crystal  symmetry  theory  remark  magnetic moment [μB/atom]
MnAu₃Sn₄ intermetallic  P6₃mc, No. 186  r2SCAN meta-GGA  the magnetic order is undecided  0.00
Ti₂TaO₂N₃  Cmcm, No. 63  HSE06 hybrid DFT  -  0.00
Ag₂₄RuSb₇O₃₂  C2, No. 5  r2SCAN meta-GGA  the magnetic order is undecided  0.05
CaAg₂SiS₄  I222, No. 23  r2SCAN+rVV10  -  0.00
K₆In₂NHS₅  P1, No. 1  r2SCAN+rVV10  -  0.00
CaCeY₇Mn₇O₂₄  P1, No. 1  r2SCANh  -  0.70
zinc chromium zirconium nitride (Zn₄₇Cr₁₅Zr₂N₆₄)  Cm, No. 8  r2SCAN meta-GGA  -  0.00
lutetium osmium boride (LuOs₂B₂)  Fddd, No. 70  r2SCAN meta-GGA  -  0.00